Computed values

With r2SCAN+U+rVV10, we obtain for Br6 Rb2 W1 in C2/m, no. 12 an isochoric specific heat at 298 K of 0.263 J/(g K).
Calculations on Ag1 K1 Se1 in P4/nmm, no. 129 with r2SCAN and r2SCAN+rVV10 yield a static dielectric constant of 12.1.